Within PBEsol+U, LaY2Cu3O6 (#12) (remark: doubtful) is found to have a reciprocal of the direction-averaged inverse hole effective mass of 3.474 m_0.
Within PBEsol, BaSr3Sn2Te6 (#8) is found to have a reciprocal of the direction-averaged inverse hole effective mass of 0.464 m_0, a VRH shear modulus G of 21.01 GPa, a VRH Young's modulus of 53.10 GPa, a highest phonon frequency at q = 0 for the cell used in the calculation of 146.5 1/cm, an energy relative to the composition-weighted average of Ba2SnTe3 and Sr2SnTe3 in their P-3m1 forms of 2.608 meV per atom and a polycrystalline Poisson's ratio ν (Hill average) of 0.264.
Within PBEsol, RbMg2BO3Br2 (#155) is found to have a reciprocal of the direction-averaged inverse hole effective mass of 2.175 m_0, a VRH shear modulus G of 12.07 GPa, a VRH Young's modulus of 32.04 GPa, an elastic stiffness constant C11 of 79.09 GPa and an elastic stiffness constant C12 of 29.52 GPa.
Ba5SSe4 (#71) was studied in r2SCAN, where its reciprocal of the direction-averaged inverse hole effective mass equals 0.553 m_0, its VRH shear modulus G equals 23.45 GPa, its VRH Young's modulus equals 58.81 GPa, its polycrystalline Poisson's ratio ν (Hill average) equals 0.254 and its longitudinal wave velocity of the polycrystalline aggregate equals 3.858 km/s.
Within mBJ, NaCa2PO (#123) is found to have a reciprocal of the direction-averaged inverse hole effective mass of 0.376 m_0.
InGaSTe2 (#9) was studied in r2SCAN+D4, where its reciprocal of the direction-averaged inverse hole effective mass equals 0.416 m_0.
Within r2SCAN+rVV10, CaSnBr4 (C2/m) is found to have a reciprocal of the direction-averaged inverse hole effective mass of 0.745 m_0.
CaY2F8 (#12) was studied in SCAN+rVV10 (remark: doubtful: it relaxed to a cell whose proportions differ from the given one's by over 8%), where its reciprocal of the direction-averaged inverse hole effective mass equals 5.554 m_0.
LiPbP (#129) was studied in mBEEF, where its reciprocal of the direction-averaged inverse hole effective mass equals 0.156 m_0.
Within WC, Ca2RuH6 (#225) (in the unit cell of Sr2RuH6) (remark: doubtful) is found to have a reciprocal of the direction-averaged inverse hole effective mass of 8.950 m_0.
CaMgSi2N4 (#82) was studied in r2SCAN+D4 (remark: doubtful), where its reciprocal of the direction-averaged inverse hole effective mass equals 1.887 m_0.
Within LDA, SrPtO3 (Cmcm) (remark: doubtful) is found to have a reciprocal of the direction-averaged inverse hole effective mass of 1.680 m_0.
Within HISS, Li2GeSSe2 (#36) (remark: doubtful) is found to have a reciprocal of the direction-averaged inverse hole effective mass of 0.633 m_0.
cadmium pyroantimonate (#12) was studied in r2SCAN, where its reciprocal of the direction-averaged inverse hole effective mass equals 2.092 m_0, its VRH shear modulus G equals 25.03 GPa, its VRH Young's modulus equals 68.70 GPa, its polycrystalline Poisson's ratio ν (Hill average) equals 0.372 and its longitudinal wave velocity of the polycrystalline aggregate equals 4.678 km/s.
Tl2In3Cl2Br3 (#8) was studied in r2SCAN+rVV10 (remark: doubtful), where its reciprocal of the direction-averaged inverse hole effective mass equals 0.363 m_0.
Within WC, K3F2Cl (#164) is found to have a reciprocal of the direction-averaged inverse hole effective mass of 2.121 m_0, a VRH shear modulus G of 15.19 GPa, a VRH Young's modulus of 38.39 GPa, an elastic stiffness constant C11 of 44.86 GPa and an elastic stiffness constant C12 of 16.22 GPa.